{"compound": "NaLiPbF6", "space_group": "P-31c", "method": "r2SCAN", "average Bader volume of Na [Å³]": 8.4, "average Bader volume of Li [Å³]": 2.9, "average Bader volume of Pb [Å³]": 13.1, "average Bader volume of F [Å³]": 16.1}
{"compound": "monoclinic Ag3 Cu2 In4", "space_group": "C2/m", "method": "r2SCAN", "ΔH_f [eV/atom]": 0.03}
{"compound": "monoclinic bismuth diselenide (BiSe2)", "space_group": "C2/m", "method": "GW (G0W0@r2SCAN)", "calculated E_gap [eV]": 1.12}
{"compound": "tetragonal O7 S3 Si2 Y4", "space_group": "I41/amd", "method": "r2SCAN", "E above hull [meV/atom]": 0.0, "energy of cohesion [eV/atom]": 6.58, "theoretical density [g cm⁻³]": 4.43, "observed": "O7 S3 Si2 Y4 (phase not stated): density = 4.451 g/cm³ (100 K, X-ray density)"}
{"compound": "triclinic Ba1 Ge3 O9 Sr2", "space_group": "P-1", "method": "r2SCAN", "elastic stiffness C11 [GPa]": 123, "elastic stiffness C12 [GPa]": 40.3, "elastic stiffness C13 [GPa]": 37.5, "elastic stiffness C22 [GPa]": 128, "elastic stiffness C23 [GPa]": 37.4, "elastic stiffness C33 [GPa]": 145}
{"compound": "monoclinic Ag1 K1 N4 O12", "space_group": "P21/c", "method": "r2SCAN", "closest N–O contact distance [Å]": 1.21, "closest Ag–O contact distance [Å]": 2.03, "closest K–O contact distance [Å]": 2.78}
{"compound": "orthorhombic Al3 Ca2 Pd4", "space_group": "Cmce", "method": "r2SCAN", "reflectivity at 450 nm [%]": 52, "reflectivity at 550 nm [%]": 58, "reflectivity at 633 nm [%]": 64, "reflectivity at 650 nm [%]": 65}
{"compound": "orthorhombic Hf1 Sc1 Zr6", "space_group": "Amm2", "method": "r2SCAN", "ΔH_f [eV/atom]": 0.00}
{"compound": "monoclinic Al1 Au1 Ca4", "space_group": "P21/m", "method": "r2SCAN", "mean atomic volume [Å³ per atom]": 30.1}
{"compound": "monoclinic Cl1 Fe1 Li1 O4 Se1", "space_group": "P21/m", "method": "r2SCAN+U", "mean atomic volume [Å³ per atom]": 14.3}
{"compound": "cubic Au1 Mg2 Rh1", "space_group": "Fm-3m", "method": "r2SCAN", "electronic density of states N(E_F) with SO coupling [per eV per atom]": 0.54}
{"compound": "tetragonal Pt1 Y4 Zn3", "space_group": "P4/mmm", "method": "r2SCAN", "elastic shear modulus [GPa]": 37.9, "elastic modulus [GPa]": 97.3, "Poisson's ratio (μ)": 0.28, "theoretical density [g cm⁻³]": 6.98, "bulk modulus (K) [GPa]": 74.4, "A^U": 0.32}
{"compound": "C7H8N2O4S", "space_group": "P-1", "method": "r2SCAN+rVV10", "elastic shear modulus [GPa]": 6.1, "elastic modulus [GPa]": 16.1, "Poisson's ratio (μ)": 0.32, "theoretical density [g cm⁻³]": 1.72, "bulk modulus (K) [GPa]": 13.7, "A^U": 4.4}
{"compound": "tetragonal Ce1 Co1 Sb2", "space_group": "P4/nmm", "method": "r2SCAN", "ΔH_f [eV/atom]": -0.69}
{"compound": "hexagonal Ir2 Si3", "space_group": "P63/mmc", "method": "r2SCAN", "Fermi-level DOS projected onto Ir 5d orbitals (per eV per Ir atom)": 0.27, "Fermi-level DOS projected onto Si 3p orbitals (per eV per Si atom)": 0.24}
{"compound": "monoclinic Al9 Fe3 La1", "space_group": "C2/m", "method": "r2SCAN", "remark": "metallic, and in good metals electrons carry most of the heat", "Pugh's ratio B/G": 1.34, "P-wave velocity V_P [km/s]": 6.83, "transverse elastic wave velocity v_t [km/s]": 4.18, "average sound velocity [km/s]": 4.61, "Debye characteristic temperature [K]": 549, "lower limit of lattice thermal conductivity [W m-1 K-1]": 1.4}
{"compound": "HfCu4ZnAl2", "space_group": "R-3m", "method": "r2SCAN", "5d orbital population per Hf atom (occupied states)": 3.4, "centroid of the occupied Hf 5d PDOS (E_F = 0) [eV]": -2.36, "3d orbital population per Cu atom (occupied states)": 9.7, "centroid of the occupied Cu 3d PDOS (E_F = 0) [eV]": -3.65, "3d orbital population per Zn atom (occupied states)": 10, "centroid of the occupied Zn 3d PDOS (E_F = 0) [eV]": -7.80}
{"compound": "L21 ScPd2In", "method": "r2SCAN", "imaginary part of the interband dielectric function at 0.5 eV": 37, "imaginary part of the interband dielectric function at 0.75 eV": 24, "imaginary part of the interband dielectric function at 1 eV": 18, "imaginary part of the interband dielectric function at 1.25 eV": 30, "imaginary part of the interband dielectric function at 1.5 eV": 11, "imaginary part of the interband dielectric function at 2 eV": 4.8}
{"compound": "tetragonal Cl7 K3 V2", "space_group": "I4/mmm", "method": "r2SCAN+U+rVV10", "ab-plane hole mass [m0]": 6.1}
{"compound": "Cs2Li3FeO4", "space_group": "Ibam", "method": "r2SCAN+U", "closest Fe–O contact distance [Å]": 1.90, "closest Li–O contact distance [Å]": 1.99, "closest Cs–O contact distance [Å]": 3.24}
{"compound": "monoclinic Au1 K1 Pa1 Te4", "space_group": "P21/m", "method": "r2SCAN+rVV10", "electric field gradient V_zz at K [×10²¹ V/m²]": 0.81, "K quadrupolar asymmetry parameter η_Q": 0.35, "K quadrupolar coupling magnitude [MHz]": 1.18, "highest K NQR frequency [MHz]": 0.604}
{"compound": "tetragonal Ni1 O6 Po1 Pt1", "space_group": "P42nm", "method": "r2SCAN+U", "average Bader volume of Ni [Å³]": 8.4, "average Bader volume of Pt [Å³]": 12.2, "average Bader volume of Po [Å³]": 12.8, "average Bader volume of O [Å³]": 11.8}
{"compound": "orthorhombic Cr1 Fe1 Zr1", "space_group": "Amm2", "method": "r2SCAN", "volume scaling exponent of the magnetic moment": 1.74, "bulk modulus (K) [GPa]": 103}
{"compound": "Na2Co(AsO4)(CO3)", "space_group": "P21/m", "method": "r2SCAN+U", "4p orbital population per As atom (occupied states)": 1.2, "arsenic 4p band centre (filled states only, valence band top at zero) [eV]": -4.73, "2p orbital population per O atom (occupied states)": 4.9, "oxygen 2p band centre (filled states only, valence band top at zero) [eV]": -2.78}
{"compound": "UFe8Al4", "space_group": "I4/mmm", "method": "r2SCAN", "remark": "metallic, and in good metals electrons carry most of the heat", "Pugh's ratio B/G": 1.95, "P-wave velocity V_P [km/s]": 5.34, "transverse elastic wave velocity v_t [km/s]": 2.95, "average sound velocity [km/s]": 3.28, "Debye characteristic temperature [K]": 407, "lower limit of lattice thermal conductivity [W m-1 K-1]": 1.1}
{"compound": "YBiO2Se", "space_group": "P21/m", "method": "r2SCAN", "4d orbital population per Y atom (occupied states)": 1.3, "yttrium 4d band centre (filled states only, valence band top at zero) [eV]": -3.29, "6s orbital population per Bi atom (occupied states)": 1.8, "bismuth 6s band centre (filled states only, valence band top at zero) [eV]": -9.14, "6p orbital population per Bi atom (occupied states)": 1.5, "bismuth 6p band centre (filled states only, valence band top at zero) [eV]": -4.18}
{"compound": "orthorhombic Ac2 I7 K1", "space_group": "Cmmm", "method": "r2SCAN+rVV10", "average Bader volume of K [Å³]": 28.5, "average Bader volume of Ac [Å³]": 26.4, "average Bader volume of I [Å³]": 55.7}
{"compound": "orthorhombic Ni1 Rh2 Ti2", "space_group": "Cmc21", "method": "r2SCAN", "reflectivity at 450 nm [%]": 57, "reflectivity at 550 nm [%]": 57, "reflectivity at 633 nm [%]": 56, "reflectivity at 650 nm [%]": 56}
{"compound": "Pa2BeB10", "space_group": "Pbam", "method": "r2SCAN", "electronic density of states N(E_F) with SO coupling [per eV per atom]": 0.50}
{"compound": "orthorhombic B2 Nb1 V1", "space_group": "Amm2", "method": "r2SCAN", "ΔH_f [eV/atom]": -0.83}
{"compound": "tetragonal F8 I1 K2 Rb1", "space_group": "I-4m2", "method": "HSE06", "calculated E_gap [eV]": 5.46}
{"compound": "monoclinic Cr3 Mn3 O8", "space_group": "C2/m", "method": "r2SCAN+U", "elastic stiffness C11 [GPa]": 268, "elastic stiffness C12 [GPa]": 132, "elastic stiffness C13 [GPa]": 127, "elastic stiffness C22 [GPa]": 289, "elastic stiffness C23 [GPa]": 126, "elastic stiffness C33 [GPa]": 292}